DFT results

YbHAt (space group No. 129) | r²SCAN+rVV10 | d_NN(Yb–H) 2.30 angstrom | d_NN(Yb–At) 3.31 angstrom
Mg14ZrZn (space group P-6m2) | r2SCAN | d_NN(Mg–Zn) 3.03 angstrom | shortest Mg–Mg distance 3.07 angstrom | d_NN(Mg–Zr) 3.12 angstrom
Na2SrAg2Sb2 (space group No. 166) | r²SCAN+rVV10 | d_NN(Ag–Sb) 2.78 angstrom | d_NN(Na–Ag) 3.19 angstrom | d_NN(Sr–Sb) 3.50 angstrom
Ba3Sr2InAl5 (space group P-6m2) | r2SCAN | shortest Al–Al distance 2.72 angstrom | d_NN(Ba–In) 3.49 angstrom | d_NN(Ba–Al) 3.50 angstrom | d_NN(Sr–Al) 3.67 angstrom
FeAsS (space group No. 31) | r2SCAN | d_NN(Fe–S) 2.24 angstrom | d_NN(Fe–As) 2.34 angstrom
Ca6MgAl2 (space group No. 71) | r2SCAN | shortest Al–Al distance 2.62 angstrom | d_NN(Ca–Al) 3.19 angstrom | d_NN(Ca–Mg) 3.49 angstrom
VW3Cr4 (space group No. 123) | r2SCAN | d_NN(V–Cr) 2.57 angstrom | d_NN(W–Cr) 2.60 angstrom
Y2Co5Zn5 (space group No. 47) | r2SCAN | shortest Co–Co distance 2.47 angstrom | d_NN(Co–Zn) 2.48 angstrom | shortest Zn–Zn distance 2.59 angstrom | d_NN(Y–Zn) 2.85 angstrom
CaRh2In (space group No. 225) | r2SCAN | d_NN(Ca–Rh) 2.84 angstrom | d_NN(Rh–In) 2.84 angstrom
BiPtF7 (space group No. 14) | r2SCAN | d_NN(Pt–F) 1.93 angstrom | d_NN(Bi–F) 2.21 angstrom
Cs2Na3TlO4 (space group No. 14) | r2SCAN | d_NN(Tl–O) 2.16 angstrom | d_NN(Na–O) 2.26 angstrom | d_NN(Cs–O) 2.97 angstrom
Hf2Hg (space group No. 139) | r2SCAN | d_NN(Hf–Hg) 3.04 angstrom
Mg8Pd2Ag (space group No. 12) | r2SCAN | d_NN(Mg–Pd) 2.69 angstrom | d_NN(Mg–Ag) 2.82 angstrom
Sr2Rh5Ge4 (space group No. 69) | r2SCAN | d_NN(Rh–Ge) 2.43 angstrom | d_NN(Sr–Ge) 3.32 angstrom
Cs3ThF7 (space group Cm) | r2SCAN | d_NN(Th–F) 2.29 angstrom | d_NN(Cs–F) 2.93 angstrom
ZrFeRu2C (space group No. 123) | r2SCAN | d_NN(Fe–C) 1.95 angstrom | d_NN(Ru–C) 2.04 angstrom | d_NN(Zr–Ru) 2.82 angstrom